Simulation summary

| compound | symmetry | case | theory | VBM depth below vacuum [eV] |
|---|---|---|---|---|
| rhombohedral Sb2Te3 | R-3m | sheet, 1 layer | LDA | 5.21 |